Calculated properties

crystal & symmetry & system & method & result \\
\hline
RuCoZn6 & Pmm2 & - & vdW-DF-cx & density of electronic states g(E) within roughly 0.4 eV on either side of the Fermi level 0.446 states/eV per atom \\
Cu8Zn4Al7Ga & Fmm2 & - & SevenNet-l3i5 (machine-learned potential) & V/N 14.8 A^3/atom \\
SrNiCu2 & R3m & (11-20)-oriented surface, 10.3 Å thick film & AM05 & density of electronic states g(E) within roughly 0.2 eV on either side of the Fermi level 0.494 states/eV per atom \\
Mg2TaN3 & C2/c & (110)-oriented surface, 9.9 Å thick film & SevenNet-0 (machine-learned potential) & γ_surf 1.27 J m-2 \\